{"compound": "ZnSiN2", "space_group": "P3m1, No. 156", "system": "biaxial ε_∥ = +3.6%, (0001) plane", "method": "LDA", "energy difference ΔE with respect to the unstrained lattice [meV per atom]": 32.10, "average in-plane stress (tensile positive) [GPa]": 13.24}
{"compound": "Ag2CuSn", "space_group": "P3m1", "system": "at 2 GPa", "method": "LDA", "remark": "doubtful", "electronic DOS in a window of about ±0.4 eV centered on the Fermi energy [states/eV per atom]": 0.314}
{"compound": "Pb3Sn2ZnS6", "space_group": "P4mm", "method": "PBEsol", "formation energy [eV atom⁻¹]": -0.47}
{"compound": "YSc2AlN4", "space_group": "I-4m2, No. 119", "system": "biaxial ε_∥ = +0.75%, (001) plane", "method": "PBEsol", "remark": "doubtful: the gap is so narrow that the bands may be inverted", "hole conductivity effective mass (directional harmonic mean) [m_0]": 0.376}
{"compound": "ReSSe", "space_group": "R3m, No. 160", "method": "PBE+D3(BJ)", "volumetric mass density [g/cm³]": 9.104, "mean nearest-neighbor separation [Å]": 2.438, "cell parameter a [Å]": 3.131, "cell parameter along the c axis [Å]": 19.16, "avg. NN distance at the Re site (6 neighbors) [Å]": 2.474}
{"compound": "SnSi2O6", "space_group": "C222, No. 21", "system": "cell parameters taken from GeSi2O6", "method": "PBE", "frequency of the lowest Γ-point optical mode (negative values denote imaginary frequencies) [cm-1]": -149.0}
{"compound": "BiCoO3", "space_group": "R3c, No. 161", "system": "biaxial ε_∥ = -2%, (0001) plane", "method": "MACE-MPA-0 (machine-learned potential)", "energy difference ΔE with respect to the unstrained lattice [meV per atom]": 5.551, "average in-plane stress (tensile positive) [GPa]": -3.629}
{"compound": "BaIrAgIn2", "space_group": "I4mm, No. 107", "system": "+1% strain along [110], no Poisson relaxation", "method": "PBEsol", "electronic DOS in a window of about ±0.2 eV centered on the Fermi energy [states/eV per atom]": 0.584, "energy difference ΔE with respect to the unstrained lattice [meV per atom]": 0.441, "uniaxial stress (+ tensile, − compressive) [GPa]": 0.744}